At the DFT (LDA) level, a neutral Vac_Zr center in cubic HfZrV4 (F-43m) (24-atom supercell, referenced to the pure elements) (remark: doubtful: it includes the strain energy of another functional's geometry) shows an E_f of 4.0 eV.
At the r²SCAN+D3(BJ) level, a neutral V_Pt center (site 2 of 2) in orthorhombic Rb2Pt3S4 (Fmmm) (36-atom supercell, referenced to the pure elements) shows an E_f of 1.9 eV.
At the hybrid DFT (HSE06) level, a neutral S interstitial in Mn2Cr3AlS8 (R-3m) (28-atom cell, from the pure elements) (remark: doubtful: it includes the strain energy of another functional's geometry) shows an E_f of 2.2 eV.
At the DFT (PBEsol) level, a neutral N interstitial in Ti5NbRu6 (Immm) (24-atom cell, from the pure elements) shows an E_f of -0.5 eV.
According to DFT (r2SCAN), a neutral Vac_V center in rhombohedral Ti2V2C3N (R-3m) (32-atom supercell, referenced to the pure elements) has an E_f of 5.4 eV.
At the SOGGA level, a neutral C_i center in tetragonal CaY3Ag4 (P4/mmm) (32-atom supercell, referenced to the pure elements) (remark: doubtful: it includes the strain energy of another functional's geometry) shows an E_f of 0.8 eV.
According to PET-MAD-S 1.6 (machine-learned potential), a neutral V_Sn center in tetragonal SrSnS2F (P4/nmm) (40-atom supercell, referenced to the pure elements) has an E_f of 2.6 eV.
At the SevenNet-l3i5 (machine-learned potential) level, a neutral Hf vacancy in Hf2ZrTiN2 (Amm2) (24-atom cell, from the pure elements) shows an E_f of 2.5 eV.
According to r²SCAN+SOC, a neutral H_i center in monoclinic TiHf5C5N (P2/m) (24-atom supercell, referenced to the pure elements) (remark: doubtful: it includes the strain energy of another functional's geometry) has an E_f of 1.2 eV.
According to DFT (r2SCAN), a neutral Vac_V center in cubic Nb2VMo (F-43m) (32-atom supercell, referenced to the pure elements) has an E_f of 3.0 eV.
According to vdW-DF2, a neutral Pt_Hf center (site 1 of 2) in a sheet of Hf3PtS8 (36-atom supercell, referenced to the pure elements) (remark: doubtful: it includes the strain energy of another functional's geometry) has an E_f of 4.3 eV.
At the hybrid DFT (HSE06) level, a neutral V_Al center in tetragonal MgZr2Al (P4/mmm) (36-atom supercell, referenced to the pure elements) (remark: doubtful: it includes the strain energy of another functional's geometry) shows an E_f of 3.5 eV.
According to DFT (r2SCAN), a neutral Hf_Y center in tetragonal Y2HfIr3 (P4/mmm) (24-atom supercell, referenced to the pure elements) has an E_f of 0.1 eV.
According to DFT (r2SCAN), a neutral Ba_i center in trigonal BaMnWO6 (P312) (27-atom supercell, referenced to the pure elements) has an E_f of -2.0 eV.
At the rVV10 level, a neutral Cu_Sb center in tetragonal CaCu2Sb2O4Se2 (I4/mmm) (44-atom supercell, referenced to the pure elements) (remark: doubtful: it relaxed to a cell whose proportions differ from the given one's by over 8%) shows an E_f of 2.9 eV.
According to SCAN+rVV10, a neutral V_Ge center (next to 2 Ge and 2 Si) in tetragonal Ge2Si3 (I-4m2) (50-atom simulation cell, Si-rich chemical potentials) (remark: doubtful: it includes the strain energy of another functional's geometry) has an E_f of 3.6 eV.